Computed values

We ran r2SCANh on triclinic KMo2O5 (space group P-1) and found that its magnetization M is 0.01 μB/atom.

We ran r²SCAN on U3Zr2C5 (space group C2/m) (no spin) and found that its mass density is 11.10 g/cm^3, its cohesive energy of the solid is 7.13 eV atom⁻¹ and its electronic DOS g(E_F) is 0.75 per eV per atom.